Computed values

- Heusler AlRu₂Nb, (001) biaxial strain, ε = +1%: r2SCAN (remark: without LO-TO splitting) highest Γ-point phonon frequency 307 cm^-1
- GaScN₂ (Pmc2₁, #26): LDA computed smallest valence-to-conduction band gap at the same k-point 2.636 eV